Q: What does SevenNet-l3i5 (machine-learned potential) give for NaAgAsCl6 (C2)?
A: The formation energy is -0.85 eV/atom.

Task: estimate the SevenNet-0+D3(BJ) (machine-learned potential) result for Ba₂AlTaO₆ (Fm3̄m).
Answer: formation energy -3.13 eV/atom

Q: What does r²SCAN+rVV10+SOC give for PdPtH₆ (R3̄)?
A: The formation energy is 0.09 eV/atom.

Q: What does SCAN give for W₂AlSi₃ (P4mm)?
A: The formation energy is -0.23 eV/atom.

Q: What does DFT (PBEsol) give for InSbSe₄ (C2/m)?
A: The formation energy is -0.24 eV/atom.

Q: What does HSE06 hybrid DFT give for VNi (Cmmm) (remark: doubtful: it relaxed to a cell whose proportions differ from the given one's by over 8%)?
A: The formation energy is -0.02 eV/atom.

Task: estimate the AM05 result for PtNiCu₆ (P4/mmm).
Answer: formation energy -0.05 eV/atom

Q: What does HSE06 hybrid DFT give for BaCaBiTaO₆ (Cm)?
A: The formation energy is -2.55 eV/atom.

Task: estimate the rev-vdW-DF2 result for Sc₃In₂AlN₆ (P3̄m1) (remark: doubtful: it includes the strain energy of another functional's geometry).
Answer: formation energy -1.16 eV/atom

Q: What does r2SCAN meta-GGA give for GaAl₃AsSb₃ (R3m)?
A: The formation energy is -0.32 eV/atom.

Task: estimate the HSE06 hybrid DFT result for Ca₄Co (Pm3̄m).
Answer: formation energy 0.32 eV/atom

Q: What does DFT (PBEsol) give for Rb₂K₂Au₄SeS₃ (Imm2)?
A: The formation energy is -0.71 eV/atom.

Task: estimate the r2SCAN meta-GGA result for Cs₂Rb₂OIBr (I4mm).
Answer: formation energy -1.64 eV/atom

Task: estimate the MS1 result for SrCaMgAsSb (Cmc2₁).
Answer: formation energy -1.05 eV/atom

Task: estimate the DFT-LDA result for Sc₄Sb₃S (Cmmm).
Answer: formation energy -1.30 eV/atom

Q: What does HSE06 hybrid DFT give for RbLiZrF₆ (P312)?
A: The formation energy is -3.57 eV/atom.

Task: estimate the r²SCAN+SOC result for In₄AlGaAs₄Sb₂ (P1) (remark: doubtful: it includes the strain energy of another functional's geometry).
Answer: formation energy -0.35 eV/atom

Q: What does MS0 give for PdGeF₆ (R3̄m) (remark: doubtful: it relaxed to a cell whose proportions differ from the given one's by over 8%)?
A: The formation energy is -1.50 eV/atom.

Task: estimate the HSE06 hybrid DFT result for MgZn3S2Se2 (Pm).
Answer: formation energy -1.06 eV/atom

Task: estimate the DFT (PBEsol) result for TiS (P6̄m2).
Answer: formation energy -1.66 eV/atom
Experiment gives TiS (P63/mmc) a formation enthalpy of -65 kcal/mol (298 K).

Q: What does HSE06 hybrid DFT give for ordered Sn₀.₂Si₀.₂Ge₀.₆ (C2/m)?
A: The formation energy is 0.05 eV/atom.

Task: estimate the LAK result for Cs5AuO2S (P4/mmm).
Answer: formation energy -1.22 eV/atom

Q: What does MS-B86bl give for MgHf₂C (P6₃/mmc)?
A: The formation energy is -0.51 eV/atom.

Task: estimate the r2SCAN meta-GGA result for CdMg7O8 (P3m1).
Answer: formation energy -2.64 eV/atom